{"compound": "two-atom system of uncharged Cl and Pb in free space", "system": "lowest electronic state found, head-on collision, by centre-of-mass energy", "method": "scalar-relativistic r²SCAN", "remark": "not checked against measurements; lacks spin-orbit coupling, which matters here", "distance of closest approach (at 1 eV) [Å]": 1.862, "distance of closest approach (at 3 eV) [Å]": 1.791, "distance of closest approach (at 10 eV) [Å]": 1.634, "distance of closest approach (at 30 eV) [Å]": 1.416, "distance of closest approach (at 100 eV) [Å]": 1.125}
{"compound": "an isolated pair of neutral Ge and Au atoms", "system": "lowest electronic state found, head-on collision, by centre-of-mass energy", "method": "scalar-relativistic r²SCAN", "remark": "not checked against measurements", "distance of closest approach (at 1 eV) [Å]": 1.801, "distance of closest approach (at 3 eV) [Å]": 1.731, "distance of closest approach (at 10 eV) [Å]": 1.587, "distance of closest approach (at 30 eV) [Å]": 1.395, "distance of closest approach (at 100 eV) [Å]": 1.151, "distance of closest approach (at 300 eV) [Å]": 0.917}
{"compound": "two-atom system of uncharged Cr and Y in free space", "system": "lowest electronic state found, head-on collision, by centre-of-mass energy", "method": "scalar-relativistic LDA", "remark": "not checked against measurements", "distance of closest approach (at 1 eV) [Å]": 1.651, "distance of closest approach (at 3 eV) [Å]": 1.577, "distance of closest approach (at 10 eV) [Å]": 1.431, "distance of closest approach (at 30 eV) [Å]": 1.246, "distance of closest approach (at 100 eV) [Å]": 1.013, "distance of closest approach (at 300 eV) [Å]": 0.800}
{"compound": "an isolated pair of neutral Co and Rb atoms", "system": "lowest electronic state found, head-on collision, by centre-of-mass energy", "method": "scalar-relativistic r²SCAN", "remark": "not checked against measurements", "distance of closest approach (at 300 eV) [Å]": 0.800, "distance of closest approach (at 1000 eV) [Å]": 0.582, "distance of closest approach (at 3000 eV) [Å]": 0.4038}
{"compound": "an isolated pair of neutral Br and In atoms", "system": "lowest electronic state found, head-on collision, by centre-of-mass energy", "method": "scalar-relativistic ωB97M-V", "remark": "not checked against measurements", "distance of closest approach (at 1000 eV) [Å]": 0.667, "distance of closest approach (at 3000 eV) [Å]": 0.4718}
{"compound": "two-atom system of uncharged Rb and Ba in free space", "system": "lowest electronic state found, head-on collision, by centre-of-mass energy", "method": "scalar-relativistic CCSD(T)", "remark": "not checked against measurements", "distance of closest approach (at 1 eV) [Å]": 3.194, "distance of closest approach (at 3 eV) [Å]": 2.539, "distance of closest approach (at 10 eV) [Å]": 2.060, "distance of closest approach (at 30 eV) [Å]": 1.678, "distance of closest approach (at 100 eV) [Å]": 1.297, "distance of closest approach (at 300 eV) [Å]": 0.976}
{"compound": "two-atom system of uncharged Fe and Sb in free space", "system": "lowest electronic state found, head-on collision, by centre-of-mass energy", "method": "scalar-relativistic r²SCAN", "remark": "not checked against measurements", "distance of closest approach (at 1000 eV) [Å]": 0.616, "distance of closest approach (at 3000 eV) [Å]": 0.4419}
{"compound": "two-atom system of uncharged Cu and La in free space", "system": "lowest electronic state found, head-on collision, by centre-of-mass energy", "method": "scalar-relativistic ωB97M-V", "remark": "not checked against measurements", "distance of closest approach (at 1 eV) [Å]": 1.936, "distance of closest approach (at 3 eV) [Å]": 1.798, "distance of closest approach (at 10 eV) [Å]": 1.582, "distance of closest approach (at 30 eV) [Å]": 1.352, "distance of closest approach (at 100 eV) [Å]": 1.089, "distance of closest approach (at 300 eV) [Å]": 0.869}
{"compound": "two-atom system of uncharged O and Si in free space", "system": "lowest electronic state found, head-on collision, by centre-of-mass energy", "method": "scalar-relativistic LDA", "remark": "not checked against measurements", "distance of closest approach (at 1000 eV) [Å]": 0.3171, "distance of closest approach (at 3000 eV) [Å]": 0.1871}
{"compound": "two-atom system of uncharged He and Mn in free space", "system": "lowest electronic state found, head-on collision, by centre-of-mass energy", "method": "scalar-relativistic r²SCAN", "remark": "not checked against measurements", "distance of closest approach (at 1 eV) [Å]": 1.784, "distance of closest approach (at 3 eV) [Å]": 1.371, "distance of closest approach (at 10 eV) [Å]": 1.050, "distance of closest approach (at 30 eV) [Å]": 0.793, "distance of closest approach (at 100 eV) [Å]": 0.540, "distance of closest approach (at 300 eV) [Å]": 0.3653}
{"compound": "two-atom system of uncharged Cl and Cs in free space", "system": "lowest electronic state found, head-on collision, by centre-of-mass energy", "method": "scalar-relativistic LDA", "remark": "not checked against measurements", "distance of closest approach (at 1000 eV) [Å]": 0.591, "distance of closest approach (at 3000 eV) [Å]": 0.3998}
{"compound": "two-atom system of uncharged K and Au in free space", "system": "lowest electronic state found, head-on collision, by centre-of-mass energy", "method": "scalar-relativistic CCSD(T)", "remark": "not checked against measurements", "distance of closest approach (at 1 eV) [Å]": 1.988, "distance of closest approach (at 3 eV) [Å]": 1.865, "distance of closest approach (at 10 eV) [Å]": 1.638, "distance of closest approach (at 30 eV) [Å]": 1.386, "distance of closest approach (at 100 eV) [Å]": 1.101, "distance of closest approach (at 300 eV) [Å]": 0.860}
{"compound": "two-atom system of uncharged Ni and As in free space", "system": "lowest electronic state found, head-on collision, by centre-of-mass energy", "method": "scalar-relativistic MP2", "remark": "not checked against measurements; far from CCSD(T), as second order isn't enough", "distance of closest approach (at 1 eV) [Å]": 1.563, "distance of closest approach (at 3 eV) [Å]": 1.511, "distance of closest approach (at 10 eV) [Å]": 1.391, "distance of closest approach (at 30 eV) [Å]": 1.215}
{"compound": "two-atom system of uncharged N and Sc in free space", "system": "lowest electronic state found, head-on collision, by centre-of-mass energy", "method": "scalar-relativistic LDA", "remark": "not checked against measurements", "distance of closest approach (at 3000 eV) [Å]": 0.2086}
{"compound": "two-atom system of uncharged Tc and Te in free space", "system": "lowest electronic state found, head-on collision, by centre-of-mass energy", "method": "scalar-relativistic r²SCAN", "remark": "not checked against measurements; r2SCAN's free Tc atom has a configuration that isn't the lowest in CCSD(T)", "distance of closest approach (at 1 eV) [Å]": 1.943, "distance of closest approach (at 3 eV) [Å]": 1.875, "distance of closest approach (at 10 eV) [Å]": 1.722, "distance of closest approach (at 30 eV) [Å]": 1.510, "distance of closest approach (at 100 eV) [Å]": 1.229}
{"compound": "two-atom system of uncharged Cs and W in free space", "system": "lowest electronic state found, head-on collision, by centre-of-mass energy", "method": "scalar-relativistic CCSD(T)", "remark": "not checked against measurements", "distance of closest approach (at 300 eV) [Å]": 1.020}